Computed values

At the r²SCAN level, Ca$_2$La$_4$CoNi$_3$ (Cm, #8) ((001) plane strained biaxially by +1%) shows a lowest zone-centre optic mode frequency (negative when imaginary) of 43.72 1/cm.